First-principles data

Compound; Symmetry; Functional; Remark; Net moment [μB/atom]
BaSrZn4P4; P-3m1; r2SCANh; -; 0.00
Pb4PoTe3; Pm-3m; r2SCAN+rVV10; -; 0.00
ReSeS; C2/c; vdW-DF-cx; -; 0.00
NbTi4N4; Cm; DFT (r2SCAN); -; 0.00
FeCaSb4O12; P-1; r2SCAN+U; -; 0.00
AgTe5; Cmcm; rev-vdW-DF2; -; 0.00
SmMoO3; Pnma; r2SCAN+U; 4f moments left out; 0.00
W2HfN4; Pmc2_1; DFT (r2SCAN); -; 0.00
V4Th2SrBaO12; Pm; DFT (r2SCAN); -; 0.00
SmScS3; Pnma; HSE06+D3; 4f moments left out; 0.00
Ta3Mo5C4N4; Pmm2; DFT (r2SCAN); -; 0.00
AgOs3Re2; P-6m2; r2SCAN+rVV10; -; 0.00
Ra2SiO4; C2/m; DFT (r2SCAN); -; 0.00
SrCu2Si; R-3m; DFT (r2SCAN); -; 0.00
Be2PtPd; P4/mmm; DFT (r2SCAN); -; 0.00
orthorhombic CrLaO3; -; DFT (r2SCAN); -; 0.00
Mg6B11N2; R-3m; DFT (r2SCAN); -; 0.00
BeNi2Li; Fm-3m; DFT-PBEsol; -; 0.00
Na2YO2; P-3m1; r2SCAN+rVV10; -; 0.00
Nd3SrTe4; Pm-3m; DFT-PBEsol; 4f moments left out; 0.00
Nb5MgSb2; P-4m2; r2SCAN+rVV10; -; 0.00
Rb4HgGa12Sb6P4; I-43m; DFT (r2SCAN); -; 0.00
Pb3BiAuS5; Cm; rev-vdW-DF2; -; 0.00
Lu3GeS2; C2/c; DFT (r2SCAN); -; 0.00
BiTlGe2Te6; R3; r2SCAN+rVV10; -; 0.00
Ta7Hf3C6; R-3m; DFT (r2SCAN); -; 0.00
Be51Pt12HfLu3Li5; Pmm2; DFT (r2SCAN); -; 0.00
X2-Sc2SiO5; C2/c; DFT (r2SCAN); -; 0.00
Sn2OIF; P2_1/c; DFT (r2SCAN); -; 0.00
Mo4Sb6Te17; P312; r2SCAN+rVV10; -; 0.00
WCrNi2O8; Pmmn; DFT (r2SCAN); -; 0.00
VBO4; P2/c; r2SCAN+U; -; 0.00